Computed values

Compound	Space group	Method	Result
Ta5Rh	P4/mmm	PBEsol	elastic constant C33 308.3 GPa; elastic constant C44 80.12 GPa; Poisson's ratio (Hill average) 0.366; longitudinal speed of sound in a polycrystal 4.367 km/s; transverse speed of sound in a polycrystal 2.009 km/s; elastic Debye temperature 262.5 K
Ta2Ru3Al	P4/mmm	PBEsol	elastic constant C33 374.0 GPa; elastic constant C44 106.0 GPa; Poisson's ratio (Hill average) 0.344; longitudinal speed of sound in a polycrystal 5.360 km/s; transverse speed of sound in a polycrystal 2.614 km/s; elastic Debye temperature 356.6 K
ScAu5	P-62m	PBEsol	elastic constant C33 219.7 GPa; elastic constant C44 31.01 GPa; Poisson's ratio (Hill average) 0.385; longitudinal speed of sound in a polycrystal 3.528 km/s; transverse speed of sound in a polycrystal 1.527 km/s; elastic Debye temperature 198.4 K
trigonal IrRhPd	P-3m1	PBEsol	elastic constant C33 491.4 GPa; elastic constant C44 102.7 GPa; Poisson's ratio (Hill average) 0.295; longitudinal speed of sound in a polycrystal 5.415 km/s; transverse speed of sound in a polycrystal 2.917 km/s; elastic Debye temperature 402.1 K
ZnGa2SiAs4	I-42m	HSE06	elastic constant C33 116.5 GPa; elastic constant C44 60.77 GPa; Poisson's ratio (Hill average) 0.235; longitudinal speed of sound in a polycrystal 5.255 km/s; transverse speed of sound in a polycrystal 3.093 km/s; elastic Debye temperature 362.6 K
hexagonal ScAuGa	P-62m	PBEsol	elastic constant C33 143.2 GPa; elastic constant C44 76.89 GPa; Poisson's ratio (Hill average) 0.275
tetragonal Ti<sub>2</sub>WMn<sub>3</sub>	P4/mmm	PBEsol	elastic constant C33 428.1 GPa; elastic constant C44 73.21 GPa; largest spin moment on one atom 0.494 μB; Poisson's ratio (Hill average) 0.310
PdNi3GeSi	P3m1	PBEsol	elastic constant C33 253.7 GPa; elastic constant C44 51.60 GPa; Poisson's ratio (Hill average) 0.371; longitudinal speed of sound in a polycrystal 5.577 km/s; transverse speed of sound in a polycrystal 2.525 km/s; elastic Debye temperature 371.9 K